Formula & Symmetry & Method & Remark & Result & experiment \\
\hline
BaSi$_2$ & P4$_3$32, #212 & DFT (r2SCAN) & - & energy of formation -0.4 eV/atom & BaSi2 (Pnma): formation enthalpy -36.6 kcal/mol (298 K) \\
BaPrMn$_2$O$_5$ & P4/mmm, #123 & DFT (r2SCAN) & 4f moments left out & net moment 0.0 μB/atom & - \\
TlGeCl$_3$ & R3m, #160 & hybrid DFT (HSE06) & - & theoretical least direct gap 5.05 eV & - \\
TiMn3Fe3P4 & P-6m2 & DFT (r2SCAN) & - & theoretical band gap 0.0 eV & - \\
MnInO$_3$ & Cc, #9 & DFT (r2SCAN) & - & net moment 0.8 μB/atom & - \\
CaFe$_2$O$_4$ & P$\bar{6}$, #174 & r2SCAN+U & - & net moment 0.0 μB/atom & - \\
V$_3$Rh$_5$ & Amm2, #38 & DFT (r2SCAN) & - & largest atomic moment 1.20 μB; magnetisation 0.00 T; size of the spin polarisation at Fermi level 0.0 %; lead of parallel spins over the best other order -14 meV per magnetic atom & - \\
TlCoF$_6$ & I4/m, #87 & r2SCAN+U & - & energy of formation -2.0 eV/atom & - \\
CrSeS & C2/m, #12 & DFT (r2SCAN) & - & density 4.59 g/cm³; energy above competing phases 37 meV/atom; cohesive energy 3.76 eV/atom & - \\
Ag$_2$NiSnS$_4$ & I$\bar{4}$2m, #121 & DFT (r2SCAN) & - & density 4.88 g/cm³; cohesive energy 3.48 eV/atom & - \\
Ga4Se5S & P1 & DFT (r2SCAN) & - & density 4.76 g/cm³; energy above competing phases 4 meV/atom; cohesive energy 3.41 eV/atom & - \\
LuSbO$_3$ & Pnma, #62 & hybrid DFT (HSE06) & - & theoretical least direct gap 3.87 eV & - \\
KTiCl3 & P63/mmc & r2SCAN+rVV10 & - & largest atomic moment 1.32 μB; magnetisation 0.00 T & - \\
CdTl$_2$SnPo$_4$ & I$\bar{4}$2m, #121 & r2SCAN+rVV10 & - & energy of formation -0.3 eV/atom & - \\
AgCuNiF6 & R3 & r2SCAN+U & - & energy of formation -1.8 eV/atom & - \\
KNaU$_2$O$_6$ & Pmc2$_1$, #26 & r2SCAN+U & - & net moment 0.0 μB/atom & - \\